First-principles data

When gaseous NbF5(AsH3) (name: (arsine)pentafluoroniobium) is calculated with ωB97X-D3(BJ), the largest F-Nb-F angle is 160 degrees.